Simulation summary

According to r²SCAN molecular dynamics, the recoil ejection of Cu from the surface of initially bare Cu(110), then modified (added Cl: 11.2 per nm²) (kick along the outward normal to the Cu atom, which has 3 Cu-Cu and 3 Cu-Cl bonds to the surface and lies 0.84 Å below the highest atom, 0.72 nm² cell at 0 K, one trajectory after a recoil of 4.862 eV) has a polar ejection angle θ of CuCl at the moment of escape of 29 deg, an in-plane centre-of-mass kinetic energy of the CuCl group as it comes free of 0.06 eV, a ro-vibrational KE of CuCl upon detachment from the surface of 0.18 eV, a kinetic energy of the substrate when the CuCl group clears the surface of 1.02 eV and a max. displacement in the slab as the CuCl group gets clear of 1.83 Å.